Computed values

With DFT (PBEsol), we obtain for CsVCl₆ (110) in F4̄3m (slab thickness = 17.7 Å) a surface formation energy of 0.04 J/m^2. With r2SCAN meta-GGA, we obtain for the (010) surface of FrPbBi in Imm2 (10.8 Å film) a surface formation energy of 0.18 J/m^2. Calculations on LaIrZn (112̄0) in P6̄m2 (slab thickness = 6.5 Å) with HSE06 hybrid DFT (remark: doubtful: it includes the strain energy of another functional's geometry) yield a surface formation energy of 1.16 J/m^2. Calculations on Rh₅Cu (010) in C2/m (slab thickness = 3.8 Å) with BEEF-vdW (remark: doubtful: it includes the strain energy of another functional's geometry) yield a surface formation energy of 2.17 J/m^2. Calculations on Cr₃N (112̄0) in P6₃22 (slab thickness = 4.6 Å) with r2SCAN meta-GGA yield a surface formation energy of 2.74 J/m^2. Calculations on LaCu₃P₂ (100) in C2/m (slab thickness = 6.6 Å) with DFT (PBEsol) yield a surface formation energy of 1.46 J/m^2. With EAM (force field), we obtain for CoCu₃ (112̄0) in P6̄m2 (slab thickness = 5.0 Å) a surface formation energy of 1.84 J/m^2. Calculations on MgY₂Te₄ (010) in C2/m (slab thickness = 8.5 Å) with r2SCAN meta-GGA yield a surface formation energy of 0.48 J/m^2. With EAM (force field), we obtain for the (11-20) surface of Ag6Al in R-3 (7.6 Å film) a surface formation energy of 1.12 J/m^2. With MEAM (force field), we obtain for CoCu (100) in P4/nmm (slab thickness = 5.4 Å) a surface formation energy of 1.69 J/m^2. With DFT-LDA, we obtain for MgNi₂Al (110) in Fm3̄m (slab thickness = 4.1 Å) (remark: doubtful: it includes the strain energy of another functional's geometry) a surface formation energy of 1.74 J/m^2. With rSCAN, we obtain for the (001) surface of NaAsS2 in C2/c (5.5 Å film) (remark: doubtful: it includes the strain energy of another functional's geometry) a surface formation energy of 0.13 J/m^2. Calculations on NpO₂ (110) in Fm3̄m (slab thickness = 9.4 Å) with PBEsol+U (remark: doubtful: it includes the strain energy of another functional's geometry) yield a surface formation energy of 1.55 J/m^2. Calculations on BiVO₄ (100) in C2 (slab thickness = 12.6 Å) with r2SCAN meta-GGA yield a surface formation energy of 0.42 J/m^2. Calculations on Sn₃Si₆C (010) in Imm2 (slab thickness = 3.9 Å) with r2SCAN+D3(BJ) yield a surface formation energy of 0.96 J/m^2. Calculations on SrIr₂Ge₂ (100) in I4/mmm (slab thickness = 8.4 Å) with r2SCAN+SOC yield a surface formation energy of 1.38 J/m^2.